formula; space group; case; method; remark; result
TaMo2O6; P42nm, no. 102; -; r²SCAN+U+rVV10; -; "largest site-resolved magnetic moment 1.68 μ_B; net magnetization 0.00 T"
G-phase Sc6Co16Si7; -; -; r2SCAN meta-GGA; -; average energy of a set of vacancies 1.81 eV
rubidium chromate; Pnma, no. 62; -; r²SCAN+rVV10; -; net magnetization 0.00 μ_B/atom
Sr5ZrTi4O15; R-3m; (01-12) surface; r2SCAN meta-GGA; -; ionization energy 5.92 eV
CuHg2AlS4; I-4, no. 82; point defect Na_i; a hydrogen-like model (on r²SCAN's band mass); a hydrogen-like estimate; "depth of the donor charge transition level from the CBM 0.01 eV; deepest defect transition level, from the nearer of the VBM and CBM 0.01 eV"
SrPd2Al(0 0 1); Pmmn, no. 59; -; r2SCAN meta-GGA; -; E_vac − EF 2.30 eV
HfTiC; C2/m, no. 12; pair: Hf Ti; a learned potential; -; "lowest two-atom swap energy from a machine-learned potential (MLIP-relaxed cells, no DFT relaxation) -0.21 eV; machine-learned potential energy difference, lowest competing ordering minus the given structure, in cells relaxed by that potential and not by DFT (smallest cells, or any size if clearly below that structure) -28 meV per atom"
Mn2Pd6Cu; P42/mnm; (301) surface; BEEF-vdW, on RPBE's structures; -; ΔE_OH* (BEEF-vdW) 1.21 eV